Simulation summary

Task: estimate the RPBE result for a single Au adatom at a type-A step edge (square microfacet) of Re(0001) (remark: the same calculation in r2SCAN+rVV10 missed its lab check on metal adatoms).
Answer: adsorption energy at the step's foot, from the free atom (negative if bound) -3.366 eV

Q: What does GGA-PBEsol give for an isolated Ru adatom at the B-type step of Ru(0001), triangular microfacet, with every third step-edge site occupied by Ta (remark: the same calculation in r2SCAN+rVV10 missed its lab check on metal adatoms; the added element's arrangement is assumed)?
A: The adsorption energy at the step's foot, from the free atom (negative if bound) is -6.965 eV.

Q: What does RPBE give for a single Mg adatom at a type-A step edge (square microfacet) of Co(0001) (remark: the same calculation in r2SCAN+rVV10 missed its lab check on metal adatoms; the program warned about an electronic state)?
A: The adsorption energy at the step's foot, from the free atom (negative if bound) is -2.023 eV.

Task: estimate the r2SCAN+rVV10 result for a single Mo adatom at a close-packed step of Pt(100) (remark: this method missed its lab check on metal adatoms; the adatom is metastable, as it's lower once it enters or rearranges the surface; the program warned about an electronic state; functionals disagree on its spin).
Answer: adsorption energy at the step's foot, from the free atom (negative if bound) -6.024 eV

Task: estimate the GGA-PBEsol result for a single Co adatom at a B step (with a triangular microfacet) of Pd(111) (remark: the same calculation in r2SCAN+rVV10 missed its lab check on metal adatoms; the adatom is metastable, as it's lower once it enters or rearranges the surface; the program warned about an electronic state).
Answer: adsorption energy at the step's foot, from the free atom (negative if bound) -4.956 eV

Q: What does GGA-PBEsol give for a single Cr atom adsorbed at a close-packed step of Ir(100) (remark: the same calculation in r2SCAN+rVV10 missed its lab check on metal adatoms)?
A: The adsorption energy at the step's foot, from the free atom (negative if bound) is -5.160 eV.

Task: estimate the r2SCAN+rVV10 result for a single Zn atom adsorbed at a close-packed step of Nb(110) (remark: this method missed its lab check on metal adatoms; the program warned about an electronic state; the slab's magnetism may be an artefact).
Answer: adsorption energy at the step's foot, from the free atom (negative if bound) -2.355 eV

Task: estimate the RPBE result for a single In adatom at a close-packed step of Cu(100) (remark: the same calculation in r2SCAN+rVV10 missed its lab check on metal adatoms).
Answer: adsorption energy at the step's foot, from the free atom (negative if bound) -2.507 eV

Task: estimate the r2SCAN+rVV10 result for a single Zr atom adsorbed at a close-packed step of Ta(110) (remark: this method missed its lab check on metal adatoms; the slab's magnetism may be an artefact).
Answer: adsorption energy at the step's foot, from the free atom (negative if bound) -6.664 eV